1. CsCuSc2Se4 in Cmcm, (110) surface: r²SCAN+rVV10 surface energy σ 0.5 J m⁻²
2. rhombohedral Sc2Mg7 in R3m, (0001) facet: r2SCAN surface energy σ 0.9 J m⁻²
3. triclinic Ge12Si12O47Te in P1, (10-1) facet: r2SCAN (remark: may be polar) surface energy σ 1.0 J m⁻²
4. tetragonal MgCoAlO4 in P4122, (001) facet, non-spin-polarized: r2SCAN surface energy σ 1.5 J m⁻²
5. tetragonal Li5SbTe in P4/mmm, (201) facet: r²SCAN+rVV10 surface energy σ 0.5 J m⁻²
6. monoclinic Ti2GaAl4Ge in C2/m, (112) facet: r2SCAN surface energy σ 1.4 J m⁻²
7. Heusler Pd2MnIn, (211) facet: r2SCAN surface energy σ 1.4 J m⁻²
8. cubic Th3P4 in I-43d, (310) facet: r2SCAN (remark: may be polar) surface energy σ 1.3 J m⁻²